Calculated properties

MgHgSi$_2$As$_4$ (I-4); Boltzmann equation in r2SCAN; ratio of coherence conductivity κ$_c$ to total lattice thermal conductivity κ$_L$ at 300 K (BTE with the r2SCAN functional): 2.47 %; ratio of largest to smallest principal lattice thermal conductivity at 300 K from the phonon Boltzmann equation at the r²SCAN level: 1.25; minimum principal component of κ$_{ph}$(300 K) from the BTE at the r²SCAN level: 3.07 W/(m K); mean phonon Γ/ω at 300 K (r2SCAN BTE): 1.38 %; direction-averaged lattice contribution to the thermal conductivity at 300 K from Boltzmann transport theory at the r2SCAN level: 3.59 W/(m K); r2SCAN orientationally averaged lattice thermal conductivity κ$_{lat}$ for 50 nm grains at 300 K: 1.7 W/(m K)